Calculated properties

We ran r2SCAN on Ir incorporated on the Si sublattice in beta-trisilicon tetranitride (P63/m) (M_tot = 1 μ_B at q = 0, M_tot = 2 μ_B at q = -1) (remark: the spin is unsure; such values missed their lab check) and found that its photoluminescence linewidth at 0 K for recombination of a conduction-band electron with the defect in charge state 0 is 0.50 eV and its photoluminescence linewidth at 0 K for recombination of a valence-band hole with the defect in charge state -1 is 0.49 eV. When the H-vacancy pair (H_i–V_Si) in elemental silicon (Si) (M_tot = 0 μ_B at q = +1, M_tot = 1 μ_B at q = 0) is calculated with HISS (remark: such values missed their lab check), the photoluminescence linewidth at 0 K for recombination of a valence-band hole with the defect in charge state 0 is 0.07 eV. We ran r2SCAN on the vacancy-Nb pair (V_O–Nb_Hf) in monoclinic hafnium dioxide (P21/c) (O site with 4 Hf ligands, mean bond length 2.20 Å, net spin moment 0 μB when the charge is +1 and 1 μB when it is 0) (remark: the host also self-traps holes; such values missed their lab check) and found that its photoluminescence linewidth at 0 K for recombination of a valence-band hole with the defect in charge state 0 is 0.48 eV. When the vacancy-F pair (V_Si–F_C) in 4H-carborundum (P63mc) (at the hexagonal C site and the quasi-cubic Si site, total magnetic moment 0 μB (charge -1) and 1 μB (charge -2), metastable state of charge -2) is calculated with DD-r2SCAN (remark: a lower electronic state was found; such values missed their lab check), the photoluminescence linewidth at 0 K for recombination of a valence-band hole with the defect in charge state -2 is 0.47 eV.